{"formula": "the gas-phase dissociation W(SiMe3)F5 → W(SiMe3)F4 + F", "xc": "r²SCAN-D4//ωB97X-D3(BJ)", "remark": "not checked against measurements", "dissociation energy at 0 K [eV]": 4.58}
{"formula": "cubic gallium(III) antimonide", "case": "Mg in an interstitial position (Mgᵢ)", "xc": "DD-RSH-CAM", "d_min(Mg–Ga), q = 0 [Å]": 2.80}
{"formula": "MoOCl2 adsorbed on Mo/Si-terminated tetragonal MoSi2(110)", "xc": "rev-vdW-DF2", "remark": "this method missed its lab check on binding energies", "ΔG_ads (harmonic approximation, 200 °C, 10 Pa) [eV]": -3.02, "ΔG_ads (harmonic approximation, 300 °C, 10 Pa) [eV]": -2.70, "ΔG_ads (harmonic approximation, 400 °C, 10 Pa) [eV]": -2.39}
{"formula": "bare Cu(111)", "case": "inhibitor layer of N,N-dimethylaniline (bound by PhNMe2 → C8H10N* + ½ H2), 1.48 nm² cell", "xc": "RPBE//r²SCAN+rVV10", "remark": "r2SCAN+rVV10 missed its lab check on layers' densities and losses; this layer may not form", "mean reaction energy of the molecules added between 0 and 0.7 per nm² [eV]": 1.58, "mean reaction energy of the molecules added between 0.7 and 1.3 per nm² [eV]": 1.79}
{"formula": "Al(N(CH₃)₂)2Cl* decomposition to Al(N(CH₃)₂)2* + Cl* on the Al termination of Al₃Ti(110)", "xc": "optB88-vdW//rev-vdW-DF2", "remark": "the same calculation in rev-vdW-DF2 missed its lab check", "energy barrier for the surface reaction from the adsorbed initial state [eV]": 0.43, "ETS relative to the gas-phase reactant [eV]": -2.41}
{"formula": "cross-layer W_SV_S complex in suspended monolayer 2H-WS₂", "xc": "dielectric-dependent range-separated hybrid r²SCAN", "q at EF = E_VBM + Eg/2 [e]": 0.00, "most positive thermodynamically stable charge [e]": 1, "lowest accessible stable charge state q [e]": -1}
{"formula": "the gas-phase reaction CH3NHCH2CH2N(CH3)CH3 → CH3N(CH3)CH2CH2NCH2 + H2", "xc": "optB88-vdW//PBE0-D3(BJ)", "remark": "not checked against measurements", "enthalpy of reaction at 298 K [kJ/mol]": 80.7}
{"formula": "an isolated pair of neutral F and Kr atoms", "case": "lowest electronic state found, the interaction energy over the bare nuclei's repulsion", "xc": "scalar-relativistic r²SCAN", "remark": "not checked against measurements", "screening function φ(0.45 Å)": 0.0880, "screening function φ(0.5 Å)": 0.0728, "screening function φ(0.6 Å)": 0.0511, "screening function φ(0.7 Å)": 0.0353, "screening function φ(0.8 Å)": 0.0237, "screening function φ(0.9 Å)": 0.0157}
{"formula": "periclase (magnesium monoxide)", "case": "vacancy-H pair (v_Mg–Hᵢ), charge +1, spin 1, about Cs symmetry, nucleus: O with 6 Mg at 2.08 to 2.14 Å, 5.11 Å from the atom with the most spin, mean of 2 alike", "xc": "r²SCAN on HSE06 geometries", "remark": "HSE06, which gave the structure, may spread the hole too far; in a test radical the isotropic part was over 25% off the all-electron value", "a_iso(¹⁷O) [MHz]": -1.97, "axial component of the ¹⁷O hyperfine tensor, (A∥ − A_iso)/2 [MHz]": -3.01}
{"formula": "3C-carborundum", "sg": "F4̄3m", "case": "substitutional Se on the C site (Se_C), q = +1, S = 1/2, no scattering by free electrons or holes", "xc": "HSE06 (partly with r²SCAN force constants) + T-matrix and Boltzmann transport", "remark": "the same calculation in r2SCAN missed its lab check on dopants that give free carriers; the defect's scattering is probably a little low; leaves out scattering by the defect's spin or reorientation; may not be converged in the phonon mesh; rough, as it's largely extrapolated to long waves", "300 K lattice thermal conductivity at a defect density of 1E21 cm-3 [W m-1 K-1]": 83.8}
{"formula": "Ru(0001)-(1×1)-H with H in all fcc hollows", "case": "N atom (in C5H9N2, which has no bond to the surface; bonded to 3 C; one of 2 alike) of reacted 1,3-dimethylimidazol-2-ylidene (turned into C5H9N2 (with H from the slab, with no bond to the surface)), surface coverage 0.99 nm⁻²", "xc": "RPBE ΔSCF on r²SCAN+rVV10 geometries", "remark": "not checked against measurements; other products may be lower; a charge-transfer final state, so the main line may lie higher", "core-level N 1s binding-energy shift (relative to N bonded to 3 C in gaseous IMe, after adding the adsorbate-free surface's work function) [eV]": 0.86}
{"formula": "polar orthorhombic (Pca21) HfO2 with Al on 6.25% of the cation sites and compensating vacancies on 1.56% of the O sites", "case": "(001) film at -1% biaxial strain, one quasi-random Hf30Al2O63 cell, uniform polarization reversal with oxygen crossing the cation planes, through Pbcm", "xc": "r²SCAN+rVV10", "remark": "this method missed its lab check; real films switch at far lower fields", "intrinsic Ec from the steepest slope of the path (forward) [MV/cm]": 18.9, "Ec,int from the path's maximum slope, backward direction [MV/cm]": 15.1}
{"formula": "Pt-Al compound PtAl", "sg": "P2₁3", "case": "freestanding 0.34-nm-thick (110)-oriented thin film, 6-layer slab, Al-terminated on both sides, surface layer 0.65 Å above the next Al/Pt layer before relaxation", "xc": "PBEsol + non-self-consistent spin-orbit coupling on rescaled r²SCAN geometries", "N(EF) [states/(eV atom)]": 0.580}
{"formula": "Ba-Cd compound BaCd₂", "sg": "Imma", "case": "crystal structure from r²SCAN, cell edges a, b, c in order of increasing length", "xc": "r²SCAN with spin–orbit coupling", "Sharvin conductance per unit area through the (001) plane [×10¹⁵ S/m²]": 0.225, "Sharvin conductance per unit area through the (100) plane [×10¹⁵ S/m²]": 0.260, "Sharvin conductance per unit area through the (010) plane [×10¹⁵ S/m²]": 0.216, "Sharvin conductance per unit area through the (110) plane [×10¹⁵ S/m²]": 0.256, "Sharvin conductance per unit area through the (101) plane [×10¹⁵ S/m²]": 0.250, "Sharvin conductance per unit area through the (011) plane [×10¹⁵ S/m²]": 0.231}
{"formula": "reactant complex for gas-phase oxidative addition of CH₃CH₂I to PtCl₂(CO) to give Pt(C₂H₅)Cl₂I(CO)", "case": "singlet state", "xc": "ωB97X-D3(BJ)", "S − ΣS(free reactants) at 298 K, 1 bar [J/(mol K)]": -167.8, "Hirshfeld fragment charge (first reactant) [e]": -0.29}
{"formula": "diamond cubic Si", "sg": "Fd-3m", "case": "B on Si's site next to interstitial Cr, charge +1, spin 2, about Cs symmetry, nucleus: Si with 1 B at 2.09 Å and 3 Si at 2.39 Å, 4.32 Å from the atom with the most spin", "xc": "PBEsol on HSE06 geometries", "spin density integrated over the atom's Voronoi cell [electrons]": 0.015}
{"formula": "amorphous In-Ga-Zn-O (In:Ga:Zn = 1:4:1)", "case": "O vacancy (charge +1; the missing O was bonded to 1 Ga and 2 Zn; nearest metals Ga at 1.8 Å, Zn at 2.0 Å, Zn at 2.3 Å, Ga at 3.2 Å and Ga at 3.5 Å)", "xc": "DFT (r2SCAN)", "remark": "not checked against measurements; a learned potential made the glass; this form is never the stable one in HSE06", "root-mean-square width of the entire electron spin resonance spectrum arising from indium, gallium and hydrogen hyperfine interactions [mT]": 80.5, "standard deviation of the complete electron paramagnetic resonance line shape from hyperfine coupling to all indium, gallium and hydrogen nuclei but the single largest contributor [mT]": 21.2, "normalized participation ratio of the spin density (~170-atom cell)": 0.037}
{"formula": "wolfram", "sg": "Im3̄m", "case": "freestanding 1.12-nm-thick (110)-oriented thin film, 5-layer slab", "xc": "RPBE on rescaled r²SCAN geometries", "remark": "not checked against measurements", "excess energy with respect to bulk at 0 K [eV/atom]": 0.564, "surface excess energy based on nominal area at 0 K [J/m²]": 3.12}
{"formula": "ZrNbP", "sg": "Pnma", "case": "r2SCAN structure, axes b < a < c", "xc": "DFT (PBEsol)", "Sharvin conductance per unit area through the (001) plane [×10¹⁵ S/m²]": 0.425, "Sharvin conductance per unit area through the (100) plane [×10¹⁵ S/m²]": 0.432, "Sharvin conductance per unit area through the (010) plane [×10¹⁵ S/m²]": 0.378, "Sharvin conductance per unit area through the (110) plane [×10¹⁵ S/m²]": 0.394, "Sharvin conductance per unit area through the (101) plane [×10¹⁵ S/m²]": 0.434, "Sharvin conductance per unit area through the (011) plane [×10¹⁵ S/m²]": 0.382}
{"formula": "bare (110) face of RuAl", "case": "surface Al atom (bonded to 6 Ru and 4 Al, and to Al of the adsorbate; 0.1 Å below the adsorbate-free surface's top heavy atom) beside intact adsorbed AlMeCl2, surface coverage 1.00 nm⁻²", "xc": "r²SCAN ΔSCF on r²SCAN+rVV10 geometries", "remark": "its lab check passed, but had no case like this; its calibration, in a metal, may not carry over; at best metastable, as a reacted form is lower", "Fermi-referenced Al 2p3/2 XPS binding energy calibrated to a single measured peak [eV]": 71.74}
{"formula": "InGaZnO₄ (amorphous, quench rate = 3 K/ps)", "case": "O atom (bonded to 2 In and 1 Ga; 2.44 Å from the defect) at an O vacancy (charge +2; the missing O was bonded to 1 In, 1 Ga and 2 Zn; nearest metals Ga at 1.9 Å, In at 2.1 Å, Zn at 2.5 Å, Zn at 2.5 Å and In at 3.7 Å)", "xc": "DFT (r2SCAN)", "remark": "such values missed their lab check; a learned potential made the glass", "C_Q(¹⁷O) [MHz]": 5.40, "asymmetry ηQ of the quadrupole coupling tensor": 0.46}
{"formula": "unsupported 2-cation-layer HfO₂ (010) slab cleaved from the centrosymmetric orthorhombic Pbcn phase", "case": "Miller indices referred to a 4.9 × 5.7 × 5.2 Å cell, clean surface", "xc": "r²SCAN+rVV10", "remark": "not checked against measurements", "avg. cation Bader charge, cation layer no. 1 from surface, avg. of both faces [e]": 2.59}
{"formula": "tetragonal (P42/nmc) HfO2 with La on 3.12% of the cation sites and F on 1.56% of the anion sites", "case": "stress-free, one quasi-random Hf31LaO63F cell", "xc": "HSE06 on r²SCAN+rVV10 geometries", "remark": "the same calculation in r2SCAN+rVV10 missed its lab check", "relative energy with respect to the ferroelectric Pca2_1 phase [meV per formula unit]": 67.6}
{"formula": "Mo(OH)Cl₃* → MoOCl₃* + H* on Mo(110)", "xc": "harmonic transition-state theory on RPBE//rev-vdW-DF2", "log₁₀ of the forward rate constant kf (s⁻¹) at 200 °C": 3.4, "log₁₀ of the forward rate constant kf (s⁻¹) at 300 °C": 5.1, "log₁₀ of the forward rate constant kf (s⁻¹) at 400 °C": 6.3, "log10(k_rev/s⁻¹) at 300 °C, per site at unit coverages": -1.0}
{"formula": "gas-phase reaction TeH(OtBu) → TeH(OH) + Me2C=CH2", "xc": "ωB97M-V//PBE0-D3(BJ)", "remark": "not checked against measurements", "enthalpy of reaction at 298 K [kJ/mol]": 66.4, "reaction free energy at 298 K and 1 bar [kJ/mol]": 14, "reaction free energy at 500 K and 1 bar [kJ/mol]": -22, "reaction free energy at 700 K and 1 bar [kJ/mol]": -57}
{"formula": "Li/Si co-substituted wurtzite AlN with cation-site fractions of 2.08% Li and 4.17% Si", "case": "cell and ions relaxed to zero stress, single Al₄₅Si₂LiN₄₈ SQS cell", "xc": "r²SCAN+rVV10", "effective coordination number around Al": 4.0, "average bond length of Al [Å]": 1.886, "effective coordination number around Si": 4.0, "average bond length of Si [Å]": 1.773, "effective coordination number around Li": 4.0, "average bond length of Li [Å]": 2.019}
{"formula": "tetragonal (P42/nmc) ZrO2 with Gd on 6.25% of the cation sites and Nb on 6.25% of the cation sites", "case": "stress-free, one quasi-random Zr28Gd2Nb2O64 cell", "xc": "r²SCAN+rVV10", "volumetric mass density [g/cm³]": 6.245, "effective polar vibrational mode frequency [1/cm]": 220}
{"formula": "Cr single atom + V_S(top) + V_S(bottom), nearest pair, in free-standing 1T-PtS₂ monolayer", "xc": "r²SCAN+rVV10", "remark": "not checked against measurements; may not be converged; the empty opening is metastable; the highest hop lies on one face, not in the crossing; leaving the opening costs more; a lower state that displaces an atom of the sheet isn't counted", "ΔE‡ for passage through the sheet from the most stable site [eV]": 0.56}
{"formula": "the gas-phase dissociative ionization e⁻ + InMe2(nBu) → InMe2⁺ + nBu + 2 e⁻", "xc": "ωB97M-V//ωB97X-D3(BJ)", "remark": "not checked against measurements", "minimum energy thermochemically required for the reaction at 0 K [eV]": 8.39}
{"formula": "gaseous Ge(SiH3)4⁺", "case": "doublet, cation of: tetrakis(silyl)germane", "xc": "ωB97X-D3(BJ)", "distance from the Ge centre to the nearest ligand Si atom [Å]": 2.377, "longest Ge–Si distance from the central atom to a ligand [Å]": 2.465, "smallest Si–Ge–Si bond angle [°]": 76, "maximum Si-Ge-Si angle [°]": 125}
{"formula": "O vacancy holding one H in amorphous In-Ga oxide (In:Ga = 2:1)", "case": "average over sites", "xc": "DD-PBE0", "remark": "a learned potential made the glass; not checked against measurements; in r2SCAN it would probably ionise first at some sites", "minimum single-hop migration barrier of H among metal sites, q = +1 [eV]": 1.73, "ΔE‡ of the lowest-barrier hop from H on metal to hydroxyl, defect charge +1 [eV]": 1.30}
{"formula": "Cu substituting for Ru at the coincidence interface of RuAl(110) with Si-terminated 3C-SiC(111)", "case": "one solute atom per 1.64 nm², matched at 13:20 surface cells, rotated by 16.1°, SiC strained by 0.8% and -1.3%", "xc": "DFT (r2SCAN)", "remark": "not checked against measurements; an idealized interface, with no sites tried inside the SiC; the host has moments that may be an artifact", "substitutional-solute segregation energy to the RuAl fracture surface from bulk RuAl (negative for favorable segregation) [eV]": -0.48}